Simulation summary

Zn₄TiSiO₈ [F4̄3m] by DFT (PBEsol) → m_e* 0.32 m0